Calculations on the Na_i–Pt_Si complex in elemental silicon-I (charge 0, spin 1/2, about C1 symmetry, nucleus: Si with 4 Si at 2.35 to 2.36 Å, 5.93 Å from the atom with the most spin) with PBEsol on HSE06 geometries (remark: the ground state is unsure; the isotropic part lacks core polarization) yield an A_iso(²⁹Si) of -24.4 MHz and a ²⁹Si dipolar hyperfine coupling T (A∥ = a_iso + 2T) of -3.32 MHz.

With r2SCAN on HSE06 geometries, we obtain for Ga on Si's site next to Zr on Si's site in alpha-quartz SiO2 (P3221) (charge 0, spin 1/2, about C1 symmetry, nucleus: Si with 4 O at 1.60 to 1.62 Å, 4.84 Å from the atom with the most spin) (remark: HSE06, which gave the structure, may spread the hole too far; the isotropic part lacks core polarization) an A_iso(²⁹Si) of 1.03 MHz and a ²⁹Si dipolar hyperfine coupling T (A∥ = a_iso + 2T) of -0.13 MHz.

With r2SCAN on HSE06 geometries, we obtain for Si on C's site next to Ti on Si's site in 4H-SiC (P63mc) (4H polytype, charge +3, spin 1/2, on the quasi-cubic site of C and the quasi-cubic site of Si, about Cs symmetry, nucleus: Si with 3 C at 1.78 to 1.88 Å and 1 Ti at 2.25 Å, 2.25 Å from the atom with the most spin) (remark: the ground state is unsure; the isotropic part lacks core polarization) an A_iso(²⁹Si) of 22.3 MHz and a ²⁹Si dipolar hyperfine coupling T (A∥ = a_iso + 2T) of 3.79 MHz.

Calculations on the P_Si–Mg_Si complex in beta-trisilicon tetranitride (charge 0, spin 1/2, about C1 symmetry, nucleus: Si with 4 N at 1.72 to 1.74 Å, 1.74 Å from the atom with the most spin, mean of 2 alike) with hybrid DFT (HSE06) (remark: the isotropic part lacks core polarization) yield an A_iso(²⁹Si) of 28.6 MHz and a ²⁹Si dipolar hyperfine coupling T (A∥ = a_iso + 2T) of 0.31 MHz.